{"compound": "a-Al₂O₃-coated a-InGaZn₄O₇", "system": "Ga atom (bonded to 4 O at 1.82 to 1.86 Å; 2.9 Å from the defect's centre; 0.5 Å into the amorphous InGaZn4O7 from the interface) at interstitial O (charge 0; 0.3 Å into the amorphous Al2O3 from the interface) in a stack", "method": "HSE06 ΔSCF", "remark": "atoms' shifts narrowly missed their lab check; one small model of the interface", "Ga 2p core-level shift (CLS) referenced to the same atom in the defect-free cell [eV]": 0.01}
{"compound": "N vacancy near the Si₂N₂O-on-Si(001) interface after F addition to the defect", "system": "d_int = 0.2 Å (in Si, from interface #1)", "method": "r²SCAN", "remark": "one site in one model; shallow levels aren't counted", "stable defect charge state q from VBM to CBM of Si [e]": 0.00}
{"compound": "β-phase Si₃N₄(0001) carrying 6.0 NH₂ and 6.0 NH per nm², subsequently modified by 0.7 added HF per nm²", "system": "recoil ejection of SiF(NH2) from the surface, 1.50 nm² cell, 0 K, initial velocity along the outward normal given to the whole SiF(NH₂) unit, which is anchored by 2 Si-N bonds and whose Si sits 1.57 Å below the top atom", "method": "HSE06 on r²SCAN geometries", "remark": "not checked against measurements", "rigid separation energy of neutral SiF(NH₂) from the surface (no atoms relaxed) [eV]": 8.52}
{"compound": "beta-Ga₂O₃", "system": "Li-S pair (Li_Ga–S_O), charge +1, spin 1/2, on the Ga site with 4 O at a mean 1.84 Å and the O site with 3 Ga at a mean 1.91 Å, about C1 symmetry, nucleus: S with 1 O at 1.59 Å, 1 Ga at 2.38 Å and 1 Li at 2.47 Å, part of the defect and with the most spin", "method": "HSE06", "remark": "this charge is never the stable one", "CQ(³³S) [MHz]": 47.0, "quadrupole asymmetry parameter": 0.62, "integrated spin magnetization in the atom's Voronoi volume [electrons]": 0.661, "PAW-sphere s spin population of the atom [electrons]": 0.017, "p-projected spin magnetization within the atom's PAW sphere [electrons]": 0.430, "d contribution to the site's PAW-sphere spin magnetisation [electrons]": 0.006}
{"compound": "clean strained Si(001)-(2×1), ε∥ = +3.0%", "system": "neutral Sb atom on Si's site, periodic surface cell, 2.51 nm²", "method": "rev-vdW-DF2//r²SCAN+rVV10", "remark": "r2SCAN+rVV10 missed its lab check; a bare dimer is flat rather than buckled in some state; a structure isn't fully relaxed; on this stretched face a flat dimer may be lower; the reference has a trapped carrier, so it depends on that one's depth", "E(top layer) − E(layer 9) [eV]": -1.38, "E_seg(9→3), site below a dimer row, negative = favourable [eV]": -0.07}
{"compound": "C substituting for O together with added H near the amorphous SiO₂/amorphous InGaZnO₄ interface (structural model 2)", "system": "3.7 angstroms inside the InGaZnO₄ (amorphous) from interface 1", "method": "TASK", "remark": "one site in one model; a metastable level in HSE06; the glass itself may hold the carrier; includes a wider rearrangement of the stack; the same calculation in HSE06 missed its lab check", "trap energy ET − EV for the +1/0 transition, with respect to the a-InGaZnO₄ valence band [eV]": 1.73, "trap energy ET − EV for the 0/-1 transition, with respect to the a-InGaZnO₄ valence band [eV]": 0.88}
{"compound": "single Cd atom on freestanding pristine monolayer TiS₂ in the 1T phase", "system": "relaxed adsorption geometry", "method": "r²SCAN+rVV10", "electrons lost by Cd according to Bader charge analysis [e]": 0.67, "minimum Cd–S distance [Å]": 2.69}
{"compound": "zinc-blende ZnS", "system": "vacancy-mediated Al diffusion on the Zn sublattice, path: the lowest for long-range travel, charge -1", "method": "r²SCAN", "remark": "not checked against measurements", "minimum eigenvalue of ΔPij = Pij(saddle) − ⟨Pij(ground state)⟩, averaged over orientations, P being the elastic dipole tensor (positive for expansion) [eV]": -5.2, "intermediate principal value of the saddle-point elastic dipole tensor relative to the orientation-averaged ground state (positive = expansive) [eV]": -3.2, "max. principal value of the migration dipole tensor, transition state minus orientational average of the ground state (> 0 for expansion) [eV]": 1.8}
{"compound": "the reaction Co(tmeda)Cl2* + H* → Co(tmeda)Cl* + HCl* on Co/Si-terminated CoSi2(110)", "system": "tmeda: tetramethylethylenediamine", "method": "rev-vdW-DF2", "remark": "this method puts whole depositions too far uphill", "ΔEr (each adsorbed species calculated separately) [eV]": 0.44}
{"compound": "monoclinic ZrO₂", "space_group": "P2₁/c, no. 14", "system": "Se substitutional on O, 3-coordinate O site, mean O–Zr bond length 2.09 Å, spin-only moments 1 μB (charge +1) and 0 μB (charge 0)", "method": "HISS", "remark": "it has rearranged away from the named sites; one charge is never the lowest (negative U); from an extrapolated curve; such barriers missed their lab check, and real ones can be far lower", "classical electron-capture energy barrier from the crossing of the configuration-coordinate curves, initial charge +1 [eV]": 0.87}
{"compound": "RhSi", "space_group": "Pnma, no. 62", "system": "Br interstitial migration, Br on the Si site with that atom kicked out in the ground state, along the fastest diffusion direction, [010]", "method": "RPBE + harmonic transition-state theory on rescaled r²SCAN geometries and vibrations", "remark": "not checked against measurements; the lowest interstitial has a host atom off its site, which may take a high barrier to reach; the small cell strains the interstitial, raising its energy; the small cell strains the saddle, raising its energy; a lower path may have been missed; most of the impurity would be trapped at vacancies, so a measured diffusivity would be lower", "common logarithm of the diffusion constant in m² s⁻¹ at 100 °C": -31.1, "common logarithm of the diffusion constant in m² s⁻¹ at 400 °C": -20.4, "common logarithm of the diffusion constant in m² s⁻¹ at 800 °C": -15.4, "activation energy for diffusion from the Arrhenius slope at 400 °C [eV]": 1.78, "log₁₀[D₀/(m² s⁻¹)] at 400 °C": -7.0}
{"compound": "4H-SiC", "system": "Al-vacancy pair (Al_Si–Vac_C), at the hexagonal C site and the quasi-cubic Si site, total magnetic moment 0 μB (charge +1) and 1 μB (charge 0), metastable state of charge +1", "method": "r²SCAN", "remark": "such values missed their lab check", "Franck–Condon relaxation energy in charge state +1 after a vertical transition from charge state 0 [eV]": 0.45, "Huang-Rhys parameter for charge state +1, from the relaxed geometry of charge state 0": 9.1, "ħΩ (charge +1, +1/0 configuration coordinate) [meV]": 43, "Franck–Condon relaxation energy in charge state 0 after a vertical transition from charge state +1 [eV]": 0.40, "Huang-Rhys parameter for charge state 0, from the relaxed geometry of charge state +1": 8.3, "ħΩ (charge 0, +1/0 configuration coordinate) [meV]": 41}
{"compound": "M-phase (P21/c) Hf₀.₅Zr₀.₅O₂ (1̄11) film with 6 layers of metal ions and vacuum on both sides", "system": "Hf–Zr alternating planes, no adsorbates, 1 Mg_Hf + 1 V_O / 44 Å², dopants in the outermost cation layer", "method": "one-shot HSE06 on r²SCAN+rVV10 orbitals and geometries", "remark": "not checked against measurements; the k-mesh can miss a band edge", "ionization energy of the surface near the dopants [eV]": 7.32, "IE (face away from the dopants) [eV]": 7.58, "EEA at the dopant-side face [eV]": 2.17, "electron affinity (EA) at the face farther from the dopants [eV]": 2.43, "calculated VBM–CBM gap (counting any surface states) [eV]": 5.2}
{"compound": "amorphous HfO₂ surface at a coverage of 6.7 OH per nm²", "system": "surface O atom (bonded to H and Hf, and to Ti of the adsorbate; 2.0 Å below the adsorbate-free surface's top heavy atom; one of 2 alike) beside intact adsorbed TiF4, areal coverage of 0.84 per square nanometer", "method": "HSE06 ΔSCF on r²SCAN+rVV10 geometries", "remark": "its lab check passed, but had no case like this; one small patch, and a learned potential made the glass; partly dissociated, with a bond stretched by over 18%; a bond of the surface opens", "O 1s binding energy (referenced to the vacuum level of the adsorbate-free surface, calibrated to one measured line) [eV]": 536.15, "O 1s BE shift from the substrate signal [eV]": 1.80}
{"compound": "elementary step SiHCl₂* → SiHCl* + Cl* at the Si/Ti-terminated (0001) surface of Ti₅Si₃", "method": "harmonic transition-state theory on rev-vdW-DF2", "remark": "this method missed its lab check on barriers; the program warned about an electronic state; no saddle was found on the path", "log10 of the forward rate coefficient in s⁻¹ at 200 °C": 9.6, "log10 of the forward rate coefficient in s⁻¹ at 300 °C": 10.4, "log10 of the forward rate coefficient in s⁻¹ at 400 °C": 11.0, "log10 kb (s⁻¹ per site, unit coverages) at 300 °C": -0.9}
{"compound": "hcp Ru symmetric tilt grain boundary with boundary plane (112̄2) and tilt axis [11̄00]", "system": "tension ⊥ GB, T = 0 K, fixed lateral cell, 44-site bicrystal, min. width 4.7 Å, GB–GB distance 13 Å, E_cut 450 eV, ε vs. clean bicrystal length, tension > 0", "method": "RPBE", "normal stress under 0% tensile strain [GPa]": -0.1, "normal stress under 3% tensile strain [GPa]": 13.7, "normal stress under 6% tensile strain [GPa]": 24.0, "normal stress under 9% tensile strain [GPa]": 31.4, "normal stress under 12% tensile strain [GPa]": 33.1}
{"compound": "rutile (TiO₂)", "system": "Hg substitutional on Ti, charge -1, spin 1/2, about Ci symmetry, nucleus: O with 2 Ti at 1.89 to 1.90 Å and 1 Hg at 2.11 Å, 2.11 Å from the atom with the most spin, mean of 2 alike", "method": "HSE06", "remark": "this charge is never the stable one", "p-projected spin magnetization within the atom's PAW sphere [electrons]": 0.074}
{"compound": "gas-phase insertion Ti(CH3)2Cp2 + SiF2 → Ti(SiF2CH3)(CH3)Cp2", "method": "PBE0-D3(BJ)//ωB97X-D3(BJ)", "remark": "the same calculation in ωB97M-V missed its lab check on transition metals' reaction enthalpies", "molar reaction enthalpy ΔrH at T = 298 K [kJ mol⁻¹]": -236.6}
{"compound": "Si-I", "system": "Sb-N pair (Sb_Si–Nᵢ), most stable configuration of each charge state", "method": "DD-r²SCAN", "P_min (q = +1, EF at VBM), lowest principal value of the elastic dipole tensor Pij (P > 0 for expansion) [eV]": 0.6, "middle eigenvalue of the elastic dipole tensor, charge state +1, EF at the valence band maximum (positive for lattice expansion) [eV]": 11.3, "largest eigenvalue of the defect force-dipole tensor at charge +1, with the Fermi level at the valence band edge (positive when the defect expands the lattice) [eV]": 20.3}
{"compound": "Ta₄N₃", "space_group": "I4/mmm, no. 139", "system": "Ir substitutional on N, NaCl-type lattice with ordered vacancies, most favourable of the nonequivalent sites", "method": "RPBE on r²SCAN geometries", "remark": "not checked against measurements", "solution energy of Ir relative to bulk Ir and N₂ [eV]": 6.28}
{"compound": "α-quartz SiO2(10-10) with 7.6 vicinal silanols per nm²", "system": "etch step (*O)3SiF + HCl(g) → (*O)2SiClF + *OH (HCl breaking the Si-O back bond), 1.31 nm² cell", "method": "transition-state theory on RPBE//r²SCAN+rVV10", "remark": "r2SCAN+rVV10 missed its lab check on barriers", "log base 10 of the number of barrier crossings per second per open site from the gas at 25 °C and 1 Torr": -41.3, "log base 10 of the number of barrier crossings per second per open site from the gas at 250 °C and 1 Torr": -22.8, "log base 10 of the number of barrier crossings per second per open site from the gas at 600 °C and 1 Torr": -12.8}
{"compound": "a-GaZnO (Ga:Zn = 1:2)", "system": "O atom (neighbours Ga at 1.91 Å (which has 3 O), Zn at 1.94 Å (4 O), Zn at 2.00 Å (4 O), Zn at 2.00 Å (3 O); 2.5 Å from the defect) at an O vacancy holding one H (charge +1; as H on metal; the missing O was bonded to 1 Ga and 3 Zn; nearest metals Ga at 1.7 Å, Zn at 2.2 Å, Zn at 2.3 Å, Zn at 2.6 Å and Zn at 3.4 Å)", "method": "r²SCAN", "remark": "not checked against measurements; a learned potential made the glass; without the cell's charged background, about 0.2 eV higher per unit of positive charge; with the core hole its sign may differ", "initial-state O 1s core-level shift (CLS) from the mean O binding energy in the defect-free film [eV]": 0.30, "initial-state ΔBE(O 1s) vs. the same atom without the defect [eV]": 0.51}
{"compound": "TiO₂:Zn,F (rutile, 1 Zn_Ti + 2 F_O in 16 f.u.)", "system": "lowest-energy arrangement found, stress-free relaxation, SG C2/m, a ≤ b per the ideal rutile cell, single domain at 0 K with strain fixed", "method": "LDA", "remark": "the same calculation in r2SCAN+rVV10 missed its lab check; functionals disagree on whether it's polar; undoped rutile TiO2 comes out much too soft", "lowest eigenvalue of ε(0)": 135, "middle principal value of the diagonalised static permittivity tensor": 163, "largest principal zero-frequency dielectric constant": 342}
{"compound": "MgO", "space_group": "Fm3̄m, no. 225", "system": "N-H pair (N_O–Hᵢ), charge -1, spin 1/2, about Cs symmetry, nucleus: Mg with 1 H at 1.85 Å, 1 N at 2.03 Å and 5 O at 2.09 to 2.26 Å, 1.85 Å from the atom with the most spin", "method": "PBEsol on HSE06 geometries", "remark": "this charge is never the stable one", "e²qQ/h for ²⁵Mg [MHz]": -9.42, "integrated spin magnetization in the atom's Voronoi volume [electrons]": 0.003}